First-principles data

NiMg2H4 in P-421c, carriers: electrons | a calculation of masses (PBEsol's bands fitted to HSE06's, without spin-orbit coupling) | smallest principal electron effective mass (HSE06) 0.46 mₑ | me* (HSE06, heaviest direction) 1.01 mₑ | density of states effective mass for electrons mde with the HSE06 hybrid functional 1.32 mₑ | assured DOS mass md* for electrons from HSE06 1.32 mₑ | n-type Fermi surface complexity factor Nv*K* from HSE06 2.5 | assured Fermi surface complexity factor for electrons from HSE06 2.5
CaLiSb in P-62m, carriers: both | a calculation of masses (PBEsol's bands fitted to HSE06's, with spin-orbit coupling) | smallest principal electron effective mass (HSE06) 0.12 mₑ | me* (HSE06, heaviest direction) 1.21 mₑ | density of states effective mass for electrons mde with the HSE06 hybrid functional 0.54 mₑ | assured DOS mass md* for electrons from HSE06 0.54 mₑ | n-type Fermi surface complexity factor Nv*K* from HSE06 2.3 | assured Fermi surface complexity factor for electrons from HSE06 2.3
Zn2GeO4 in P4122, carriers: electrons | HSE06 | smallest principal electron effective mass (HSE06) 0.28 mₑ | me* (HSE06, heaviest direction) 0.29 mₑ | density of states effective mass for electrons mde with the HSE06 hybrid functional 0.28 mₑ | assured DOS mass md* for electrons from HSE06 0.28 mₑ | n-type Fermi surface complexity factor Nv*K* from HSE06 1.0 | assured Fermi surface complexity factor for electrons from HSE06 1.0
CaCsICl2 in Cmcm, carriers: both | a calculation of masses (PBEsol's bands fitted to HSE06's, with spin-orbit coupling only for holes) | smallest principal electron effective mass (HSE06) 0.38 mₑ | me* (HSE06, heaviest direction) 0.94 mₑ | density of states effective mass for electrons mde with the HSE06 hybrid functional 1.04 mₑ | assured DOS mass md* for electrons from HSE06 0.41 mₑ | n-type Fermi surface complexity factor Nv*K* from HSE06 2.2 | assured Fermi surface complexity factor for electrons from HSE06 1.0
NiMgCaH4 in P213, carriers: electrons | a calculation of masses (PBEsol's bands fitted to HSE06's, without spin-orbit coupling) | smallest principal electron effective mass (HSE06) 1.69 mₑ | me* (HSE06, heaviest direction) 1.69 mₑ | density of states effective mass for electrons mde with the HSE06 hybrid functional 6.99 mₑ | assured DOS mass md* for electrons from HSE06 6.99 mₑ | n-type Fermi surface complexity factor Nv*K* from HSE06 8.4 | assured Fermi surface complexity factor for electrons from HSE06 8.4
InTlI2 in Amm2, carriers: electrons | a calculation of masses (PBEsol's bands fitted to HSE06's, with spin-orbit coupling) | smallest principal electron effective mass (HSE06) 0.18 mₑ | density of states effective mass for electrons mde with the HSE06 hybrid functional 0.25 mₑ | assured DOS mass md* for electrons from HSE06 0.25 mₑ | min[E_CB2(k) − E_CB1(k)] for k near the CBM (HSE06) 0.75 eV | HSE06 limited electron DOS mass 0.25 mₑ
ZrHfS6 in Pm, carriers: electrons | a calculation of masses (PBEsol's bands fitted to HSE06's, without spin-orbit coupling) | smallest principal electron effective mass (HSE06) 0.30 mₑ | density of states effective mass for electrons mde with the HSE06 hybrid functional 1.83 mₑ | assured DOS mass md* for electrons from HSE06 1.83 mₑ | n-type Fermi surface complexity factor Nv*K* from HSE06 4.2 | assured Fermi surface complexity factor for electrons from HSE06 4.2 | min[E_CB2(k) − E_CB1(k)] for k near the CBM (HSE06) 0.68 eV
YNaO2 in P63/mmc, carriers: electrons | a calculation of masses (PBEsol's bands fitted to HSE06's, without spin-orbit coupling) | smallest principal electron effective mass (HSE06) 0.44 mₑ | me* (HSE06, heaviest direction) 0.46 mₑ | density of states effective mass for electrons mde with the HSE06 hybrid functional 0.44 mₑ | assured DOS mass md* for electrons from HSE06 0.44 mₑ | n-type Fermi surface complexity factor Nv*K* from HSE06 1.0 | assured Fermi surface complexity factor for electrons from HSE06 1.0
Hg2RbAsBr2 in P-4m2, carriers: electrons | a calculation of masses (PBEsol's bands fitted to HSE06's, with spin-orbit coupling) | smallest principal electron effective mass (HSE06) 0.14 mₑ | me* (HSE06, heaviest direction) 0.27 mₑ | density of states effective mass for electrons mde with the HSE06 hybrid functional 0.17 mₑ | assured DOS mass md* for electrons from HSE06 0.17 mₑ | n-type Fermi surface complexity factor Nv*K* from HSE06 1.0 | assured Fermi surface complexity factor for electrons from HSE06 1.0
ZrCl2 in P63/mmc, carriers: electrons | a calculation of masses (PBEsol's bands fitted to HSE06's, without spin-orbit coupling) | smallest principal electron effective mass (HSE06) 0.63 mₑ | me* (HSE06, heaviest direction) 0.76 mₑ | density of states effective mass for electrons mde with the HSE06 hybrid functional 2.17 mₑ | assured DOS mass md* for electrons from HSE06 2.17 mₑ | n-type Fermi surface complexity factor Nv*K* from HSE06 5.9 | assured Fermi surface complexity factor for electrons from HSE06 5.9
LiSi7S in P-3m1, carriers: electrons | a calculation of masses (PBEsol's bands fitted to HSE06's, without spin-orbit coupling) | smallest principal electron effective mass (HSE06) 0.25 mₑ | me* (HSE06, heaviest direction) 14.2 mₑ | density of states effective mass for electrons mde with the HSE06 hybrid functional 2.07 mₑ | assured DOS mass md* for electrons from HSE06 2.07 mₑ | n-type Fermi surface complexity factor Nv*K* from HSE06 13.5 | assured Fermi surface complexity factor for electrons from HSE06 13.5
defect chalcopyrite In2CdTe4 in I-4, carriers: electrons | a calculation of masses (PBEsol's bands fitted to HSE06's, with spin-orbit coupling) | smallest principal electron effective mass (HSE06) 0.13 mₑ | me* (HSE06, heaviest direction) 0.18 mₑ | density of states effective mass for electrons mde with the HSE06 hybrid functional 0.14 mₑ | assured DOS mass md* for electrons from HSE06 0.14 mₑ | n-type Fermi surface complexity factor Nv*K* from HSE06 0.9 | assured Fermi surface complexity factor for electrons from HSE06 0.9
PbSr3S4 in I4/mmm, carriers: both | a calculation of masses (PBEsol's bands fitted to HSE06's, with spin-orbit coupling) | smallest principal electron effective mass (HSE06) 0.15 mₑ | me* (HSE06, heaviest direction) 16.76 mₑ | density of states effective mass for electrons mde with the HSE06 hybrid functional 0.75 mₑ | assured DOS mass md* for electrons from HSE06 0.75 mₑ | n-type Fermi surface complexity factor Nv*K* from HSE06 6.2 | assured Fermi surface complexity factor for electrons from HSE06 6.2